* α-gallium mononitride, Cd dopant on a Ga site (Cd(Ga)), charge 0, spin 1/2, about Cs symmetry, nucleus: Ga with 4 N at 1.91 to 1.95 Å, 4.77 Å from the atom with the most spin, mean of 2 alike: r2SCAN on HSE06 geometries ⁶⁹Ga quadrupole coupling constant -8.61 MHz, site spin magnetisation (Voronoi-cell integration) 0.000 electrons